Calculated properties

crystal & system & theory & remark & result \\
\hline
free pair of neutral vanadium and ruthenium atoms & lowest electronic state found, head-on collision, by centre-of-mass energy & scalar-relativistic MP2 & not checked against measurements & distance of closest approach r$_0$ at E = 100 eV 0.988 Å; distance of closest approach r$_0$ at E = 300 eV 0.794 Å; distance of closest approach r$_0$ at E = 1000 eV 0.592 Å; distance of closest approach r$_0$ at E = 3000 eV 0.4088 Å \\
the reaction CH2NH2* → CH2* + NH2* on N-terminated ε-TaN(10-11) & - & RPBE//rev-vdW-DF2 & not checked against measurements & energy of reaction with all species adsorbed separately -1.32 eV \\